First-principles data

Q: What does HSE06 (VASP, on relaxed structures, arrangements: 3, mesh: 4) give for P migration along the Si⁰-Si³⁺-O path at a rough Si(001)/SiO2 interface (entry 2, Si-Si bond length 2.27 Å, Si-O-Si angle 124°)?
A: The formation energy relative to the atom in crystalline Si is 2.55 eV.

Q: What does HSE06 hybrid DFT give for the Si⁰–Si²⁺–O pathway for silicon migration (entry 22, Si–Si distance of 2.38 Å and Si–O–Si angle of 139°) in model A of the interface between (001) silicon and SiO2?
A: The formation energy relative to the atom in crystalline Si is 3.93 eV.

Task: estimate the PET-MAD (a learned potential) result for the arsenic diffusion hop along Si³⁺-O-Si³⁺ bridge 21 (∠Si-O-Si = 146°) of a rough SiO2/Si(001) interface.
Answer: formation energy relative to the atom in crystalline Si 4.05 eV and migration barrier 0.33 eV